formula & system & functional & remark & result \\
\hline
fluorine-assisted abstraction N2H4* + F* → NH2NH* + HF* on Mo(110) precovered with 7.1 F per nm² & 1.12 nm² cell & harmonic transition-state theory on optB88-vdW//rev-vdW-DF2 & the same calculation in rev-vdW-DF2 missed its lab check on clean surfaces' barriers; the layer rearranges into a higher form than its reference, and a lower one may exist & common logarithm of the rate constant of the forward reaction in s⁻¹ per site, at 200 °C and unit coverages 5.0; common logarithm of the rate constant of the forward reaction in s⁻¹ per site, at 300 °C and unit coverages 6.4; common logarithm of the rate constant of the forward reaction in s⁻¹ per site, at 400 °C and unit coverages 7.3 \\
the reaction HfCl2* → HfCl* + Cl* on Si-terminated HfSi(210) (axes b < c < a) & - & harmonic transition-state theory on RPBE//rev-vdW-DF2 & - & log10 of the rate constant of the forward reaction in s⁻¹ at 200 °C 0.3; log10 of the rate constant of the forward reaction in s⁻¹ at 300 °C 2.6; log10 of the rate constant of the forward reaction in s⁻¹ at 400 °C 4.2; log10 k_b (s⁻¹ per site, unit coverages) at 300 °C 10.8 \\